DFT results

Calculations on interstitial F next to interstitial H in diamond-cubic Ge [Fd-3m] (at the measured lattice, charge 0, C3v symmetry, local vibrational mode: the 3rd highest of 3, a bend or wag of H across its bonds to Ge and Ge, 2-fold degenerate) with r2SCAN meta-GGA (remark: the structure may be metastable in r2SCAN) yield a harmonic frequency ω of 394 cm⁻¹ and a harmonic vibrational frequency (64-site supercell, single k-point) of 395 cm⁻¹.
Calculations on a free pair of neutral fluorine and strontium atoms (lowest electronic state found) with scalar-relativistic r2SCAN yield a highest occupied molecular orbital energy at a separation of 1.6 Å of -2.89 eV and a highest occupied molecular orbital energy at a separation of 1.8 Å of -3.13 eV.
With transition-state theory with Eckart tunneling on PBE0-D3(BJ)//ωB97X-D3(BJ), we obtain for the gas-phase reaction WCl5 + SiH(NH2)3 → WHCl4 + SiCl(NH2)3 (second reactant: a molecular model of a hydride on nitride; surface modeled: silicon nitride) (remark: not checked against measurements; another of the model's groups binds in the highest saddle, which may lie too low; overstated, as the saddle lies below the reactants; strong spin-orbit coupling is left out) a log₁₀ of the rate coefficient in cm³ molecule⁻¹ s⁻¹ at 100 °C in the high-pressure limit of -17.4, a log₁₀ of the rate coefficient in cm³ molecule⁻¹ s⁻¹ at 200 °C in the high-pressure limit of -17.2, a log₁₀ of the rate coefficient in cm³ molecule⁻¹ s⁻¹ at 300 °C in the high-pressure limit of -17.1 and a log₁₀ of the rate coefficient in cm³ molecule⁻¹ s⁻¹ at 400 °C in the high-pressure limit of -17.0.
Calculations on CH3N(ads) → CH2N(ads) + H(ads) on Si-terminated PtSi(011) (axes b < a < c) with harmonic transition-state theory on rev-vdW-DF2 (remark: this method missed its lab check on barriers; the surface itself rearranges) yield a base-10 logarithm of the forward reaction rate constant in s⁻¹ at 200 °C of 8.6, a base-10 logarithm of the forward reaction rate constant in s⁻¹ at 300 °C of 9.4 and a base-10 logarithm of the forward reaction rate constant in s⁻¹ at 400 °C of 9.9.
Calculations on a single adatom of Cu on Ru(0001) with one quarter of its top-layer sites taken by Si with DFT (PBEsol) (remark: the added element's arrangement is assumed) yield a d_min(adatom–Si) at the lowest-energy adsorption site of 2.26 Å, an adsorption height at the most stable site, measured from the clean surface's topmost atom of 1.68 Å, a net atomic charge from Bader analysis at the most stable site of -0.07 e and an adatom local spin magnetic moment, magnitude, by Hirshfeld analysis at the energetically most favourable site of 0.00 μ_B.
Calculations on the unimolecular decomposition of ZrOBr2(g) to ZrBr2(g) and O(g) with ωB97M-V//ωB97X-D3(BJ) (remark: not checked against measurements) yield a bond cleavage energy at 0 K of 7.56 eV.
With LAK, we obtain for NaSn5 [P-421m] (r2SCAN structure) a resistivity–mean free path product for transport along a, constant-λ approximation of 21.9 ×10⁻¹⁶ Ω m², a resistivity–mean free path product for transport along c, constant-λ approximation of 582 ×10⁻¹⁶ Ω m² and a resistivity times electron mean free path (same λ for all states, from the directional mean of the conductivity) of 32.3 ×10⁻¹⁶ Ω m².
With HSE06+D3(BJ)//r2SCAN+rVV10, we obtain for a 6-atom Al cluster on α-cristobalite SiO2(101) with 4.9 single silanols per nm² (lowest form found, unreacted with the surface) (remark: the same calculation in r2SCAN+rVV10 missed its lab check; may include a change of the surface itself; rests on an intact structure that is metastable against reacting with the surface) a cluster binding energy per atom vs. separated adatoms on the surface (positive = bound) of 1.41 eV, an energy released per atom on forming the adsorbed cluster from free gas-phase atoms (positive if exothermic) of 2.24 eV and an E_4 + E_2 − EN (adsorbed clusters, N the total number of atoms) of 3.26 eV.
With transition-state theory on ωB97M-V//r2SCAN+rVV10, we obtain for the ligand transfer F* + CCl4 → Cl* + CFCl3, which hands Cl to a top Ga atom (originally bonded to 3 F and 2 O) on F-terminated β-Ga2O3(010) (11.6 F/nm²) (1.37 nm² cell) (remark: r2SCAN+rVV10 missed its lab check on barriers; the saddle may be that of another motion; the surface is metastable, as it has a lower form) a log10 of the rate per empty site in s⁻¹ for gas-phase reactant at 1 Torr crossing the barrier at 150 °C of 0.8, a log10 of the rate per empty site in s⁻¹ for gas-phase reactant at 1 Torr crossing the barrier at 250 °C of 1.0, a log10 of the rate per empty site in s⁻¹ for gas-phase reactant at 1 Torr crossing the barrier at 350 °C of 1.2, a lg(k/s⁻¹) at 150 °C, reactant already adsorbed of 5.5, a lg(k/s⁻¹) at 250 °C, reactant already adsorbed of 7.0 and a lg(k/s⁻¹) at 350 °C, reactant already adsorbed of 8.0.
With r2SCAN-D4//ωB97X-D3(BJ), we obtain for the gas-phase dissociative ionization e⁻ + ZnCl2(OMe2) → ZnCl2 + Me2O⁺ + 2 e⁻ (remark: not checked against measurements) a thermochemical threshold Eth(0 K) of 10.19 eV.
With r2SCAN+rVV10, we obtain for an oxygen vacancy located in the (100) 180° domain wall of tetragonal BaTiO3 (with a and b clamped to SrTiO3, charge +2, defect at (0.5, 0.5, 0) of the non-polar parent's cell, one defect per 65 Å² of wall) (remark: not checked against measurements; the defect partly reverses its neighbours; uncorrected for its images' field, which can attract the wall) a defect binding energy at the domain wall, where positive values favour binding of 0.033 eV and an absolute difference in defect energy between the two domains of 0.000 eV.
Calculations on the dissociation of an isolated SiI3 molecule into SiI2 and I⁻ upon capture of a free electron with ωB97M-V//ωB97X-D3(BJ) (remark: not checked against measurements) yield a thermochemical threshold Eth(0 K) of -1.54 eV.